When a neutral Au monovacancy in Ag2AuSn (space group P4/mmm) (vs. pure elements, 32 atoms/cell) is calculated with PET-OMat-S (machine-learned potential), the formation energy is 0.38 eV.